First-principles data

Within r2SCAN meta-GGA, a Ga atom (bonded to 4 O; 3.23 Å from the defect) at interstitial H (charge -1; as H on metal; nearest metals In at 1.8 Å, Zn at 2.0 Å, Ga at 2.9 Å, Ga at 3.0 Å and Ga at 3.2 Å) in a-InGaZnO$_{4}$ (remark: such values missed their lab check; a learned potential made the glass; usually not the lowest form at this charge; includes a lasting rearrangement of the glass) is found to have a ⁷¹Ga quadrupole coupling constant (C_Q) of 14.8 MHz and an electric field gradient asymmetry parameter of 0.26.

A Ga atom (bonded to 4 O; 3.07 Å from the defect) at an O vacancy (charge 0; the missing O was bonded to 3 Ga; nearest metals Ga at 1.7 Å, Ga at 1.9 Å, Ga at 3.1 Å, Ga at 3.2 Å and Ga at 3.7 Å) in a-Ga$_{2}$O$_{3}$ was studied in r2SCAN meta-GGA (remark: such values missed their lab check; a learned potential made the glass; includes a lasting rearrangement of the glass), where its ⁷¹Ga quadrupole coupling constant (C_Q) equals -21.8 MHz and its electric field gradient asymmetry parameter equals 0.33.